| Formula | Space group | System | Functional | Theoretical largest Eg near the Fermi energy [eV] | Theoretical HOMO-LUMO energy gap ΔEHL [eV] |
|---|---|---|---|---|---|
| ZnAg2SiO4 | I-4 | Ga(Si), 1 out of 4 | HSE06 | 1.765 | 0.000 |